Computed values

[PBEsol (partly with r²SCAN force constants) + T-matrix and Boltzmann transport] 3C-silicon carbide, nickel incorporated on the silicon sublattice (Ni_Si), +2 charge state, excluding phonon scattering by free carriers (remark: the same calculation in r2SCAN missed its lab check on dopants that give free carriers; the defect's scattering is probably a little low; may not be converged in the phonon mesh; from a small supercell, whose images affect the defect strongly): kL (300 K, defect conc. 1e17 cm⁻³) = 481 W/(m·K), κL at 300 K with 1 × 10¹⁸ defects/cm³ = 469 W/(m·K), phonon contribution to the thermal conductivity at 300 K with 1 × 10¹⁹ defects per cm³ = 396 W/(m·K), κL at 300 K with 1 × 10²⁰ defects/cm³ = 227 W/(m·K), lattice thermal conductivity κL (300 K, 1e21 defects/cm³) = 96.0 W/(m·K)
[r²SCAN + T-matrix and Boltzmann transport] wurtzite AlN [P63mc], Ni on Al's site, neutral, 3 unpaired electrons, 1e20 defects/cm³, averaged over directions (remark: this method missed its lab check; leaves out scattering by the defect's spin or reorientation): κ_lat at 300 K with boundary scattering (L = 20 nm) = 29.7 W/(m·K), κ_lat at 300 K with boundary scattering (L = 100 nm) = 63.1 W/(m·K), κ_lat at 300 K with boundary scattering (L = 1000 nm) = 111 W/(m·K)
[HSE06 (partly with r²SCAN force constants) + T-matrix and Boltzmann transport] cubic diamond (carbon), substitutional fluorine impurity (F_C), net charge +2, 1 unpaired e⁻, 1E20 defects/cc, free-carrier scattering omitted (remark: the same calculation in r2SCAN missed its lab check on dopants that give free carriers; leaves out scattering by the defect's spin or reorientation; from a small supercell, whose images affect the defect strongly): κ_lat at 300 K with boundary scattering (L = 20 nm) = 62.0 W/(m·K), κ_lat at 300 K with boundary scattering (L = 100 nm) = 159 W/(m·K), κ_lat at 300 K with boundary scattering (L = 1000 nm) = 296 W/(m·K)